r2SCAN predicts that Nb₅Ru [C2/m] has a DOS within ~0.4 eV of E_F of 0.809 states/eV per atom. PBEsol predicts that the V_Ir[0] defect (11-fold site) in Zr₂Ir₃In₂ [R3̄m] (28-atom cell) has a DOS within ~0.4 eV of E_F of 0.404 states/eV per atom.